First-principles data

Formula & Space group & System & Functional & Remark & Result & experiment \\
\hline
cubic Ni$_2$SiO$_4$ & Fd$\bar{3}$m & nickel-site tungsten, 25% W & DD-RSH-CAM & - & calculated width of the largest electronic gap close to E$_F$ 3.669 eV; calculated E$_{LUMO}$ − E$_{HOMO}$ 1.563 eV; net μ$_{spin}$ per cell 8 μB; largest atomic spin magnetic moment 1.860 μB & - \\
orthorhombic BaYNO & Pca2$_1$ & (010) slab, 8.4 Å film & HISS & doubtful: it includes the strain energy of another functional's geometry & specific surface energy 0.41 J m-2 & - \\
orthorhombic Mg$_2$BiPO$_6$ & Cmcm & oxygen-site sulfur (4-fold site), 1 in 24 & HSE & - & substitution energy 3.60 eV & - \\
trigonal YAgAl & P3m1 & silver-site magnesium, 1 in 18 & r2SCAN+D3(BJ) & - & electronic density of states near the Fermi level (within about 0.4 eV) 0.506 states/eV per atom & - \\
orthorhombic Sr$_3$CaAu$_8$Al$_4$ & Imm2 & - & r²SCAN & - & mean interatomic distance between strontium and its 8 nearest neighbouring atoms 3.312 Å & - \\
monoclinic IrAlO$_4$ & P2$_1$/c & - & mBEEF & - & formation energy per atom -1.83 eV/atom & - \\
Fe2Zr3Si4 & C2/m & (010) surface, 5.8 Å film & HISS & doubtful: it includes the strain energy of another functional's geometry & specific surface energy 1.23 J m-2 & - \\
monoclinic ScSb$_3$Se$_3$Te$_3$ & Cm & - & DD-RSH-CAM & - & calculated width of the largest electronic gap close to E$_F$ 0.633 eV; calculated E$_{LUMO}$ − E$_{HOMO}$ 0.633 eV & - \\
La2SeF2Cl2 & R-3m & sheet, 2 layers & r2SCAN+D3(BJ) & - & electron affinity 3.96 eV & - \\
Sc2RuNi & Fm-3m & neutral Ni-on-Ru antisite, 32-atom cell, from the pure elements & GGA-PBEsol & - & defect formation enthalpy ΔH$_f$ 0.21 eV & - \\
Ti3CN2 & P4/nmm & - & r²SCAN & - & formation energy per atom -1.67 eV/atom & - \\
monoclinic CoNi$_4$Cu$_5$ & C2/m & (110) slab, 10.1 Å film & PET-OMat-S (machine-learned potential) & - & specific surface energy 2.13 J m-2 & - \\
Ti & P6/mmm & Pb substituting for Ti (14-fold site), 1 in 36 & MACE-MPA-0 (machine-learned potential) & - & substitution energy 0.05 eV & - \\
rhombohedral CdSe & R3m & - & r2SCAN+rVV10 & - & calculated width of the largest electronic gap close to E$_F$ 1.018 eV; calculated E$_{LUMO}$ − E$_{HOMO}$ 1.018 eV & CdSe (hexagonal (α)): band gap = 1.7 eV (direct) \\
monoclinic MgRuO$_4$ & P2/c & (001) slab, 5.0 Å film & optB86b-vdW & - & electron work function 5.77 eV & - \\
triclinic VNi$_4$Ga & P$\bar{1}$ & - & PBEsol+DMFT & - & largest long-lived d-shell local moment in the paramagnetic state 0.301 μB; maximum equal-time d-shell moment 1.914 μB; mass enhancement m*/m 1.440 & - \\
trigonal In$_4$P$_3$As & P3m1 & arsenic-site sulfur (site 1 of 2), 1 in 6 & r²SCAN & - & substitution energy 0.21 eV & - \\
orthorhombic AlGeTe$_3$ & Cmc2$_1$ & 2D form, 2 layers & r2SCAN+rVV10 & - & electronic density of states near the Fermi level (within about 0.2 eV) 0.413 states/eV per atom & - \\
1T-HfS$_2$ & P$\bar{3}$m1 & sulfur-site germanium, 12.5% Ge & HSE06+D3(BJ) & - & calculated width of the largest electronic gap close to E$_F$ 0.316 eV; calculated E$_{LUMO}$ − E$_{HOMO}$ 0.000 eV & undoped HfS2 (P-3m1): band gap = 1.96 eV (indirect) \\
trigonal RbLiGeF$_6$ & P312 & (11$\bar{2}$0) slab, 5.2 Å film & SevenNet-l3i5 (machine-learned potential) & - & specific surface energy 0.29 J m-2 & - \\
cubic Fr$_2$CuF$_6$ & Fm$\bar{3}$m & copper-site silver, 1 in 4 & r2SCAN-L & doubtful: it includes the strain energy of another functional's geometry & substitution energy 1.30 eV & - \\
rhombohedral FeCo$_3$Si$_4$ & R3 & silicon-site germanium (next to 6 Co, 1 Fe and 6 Si), 1 in 16 & GGA-PBEsol & doubtful & net μ$_{spin}$ per cell 3.614 μB & - \\
rhombohedral SnSi$_3$CGe$_3$ & R3m & tin-site indium, 1 in 4 & HSE & doubtful: it includes the strain energy of another functional's geometry & substitution energy 0.13 eV & - \\
trigonal Pt$_4$SSe$_5$Te$_2$ & P3m1 & tellurium-site arsenic (site 1 of 2), 1 in 6 & HSE06+D3(BJ) & doubtful: it includes the strain energy of another functional's geometry & substitution energy 0.00 eV & - \\